According to GGA-PBE, Li4FeCo3O8 in R-3m (remark: doubtful: the gap is so narrow that the bands may be crossed or inverted) has a theoretical band gap of 0.1 eV.
At the r2SCAN meta-GGA level, wurtzite-derived zinc silicon nitride (at 15 GPa) shows a theoretical band gap of 4.4 eV.